HSE06 on r2SCAN geometries run on cubic InP (F-43m), slip by 1/2[1-10] on (110) (remark: not checked against measurements) finished: unstable stacking-fault energy, relaxed only along the normal = 1298 mJ/m²
r2SCAN+rVV10 run on wurtzite-type AlN with magnesium substituted on 4.17% and vanadium on 2.08% of the cation sites, zero stress, single Al₄₅Mg₂VN₄₈ SQS, monodomain state (remark: not checked against measurements) finished: piezoelectric stress constant e33 = 1.55 C m⁻², piezoelectric stress constant e31 = -0.59 C m⁻², piezoelectric stress constant e15 = -0.30 C m⁻², substrate-clamped piezoelectric coefficient (e31,f) = -1.06 C m⁻²
PBEsol (partly with r2SCAN force constants) + T-matrix and Boltzmann transport run on InAs, point defect P_As, uncharged defects, concentration 1×10^20 cm^-3 (remark: the same calculation in r2SCAN missed its lab check; the host's gap nearly or wholly closes in this functional) finished: relative decrease in lattice thermal conductivity κL at 300 K = 9.9 %, excess thermal resistivity at 300 K = 5.3 m K/kW
transition-state theory on rev-vdW-DF2//r2SCAN+rVV10 (no better than guessing on published processes) run on clean Cu(111) compared with amorphous HfO₂ with an OH density of 6.7 nm⁻², initial uptake of tetrakis(tert-butoxo)hafnium after the inhibitor 3-hexyne (100 Pa; a layer with a one-molecule gap in each cell wherever it stays), under 10 Pa of precursor (remark: this method missed its lab check on sticking probabilities; first steps on ideal surfaces, not a film's selectivity; one patch of a glass that a learned potential made; this approach missed its lab check on selectivity; uptake on Cu(111) is rough) finished: log10 of the uptake rate ratio of Cu(111) to HfO₂ at 150 °C = -5.1, log10 of the uptake rate ratio of Cu(111) to HfO₂ at 250 °C = -18.1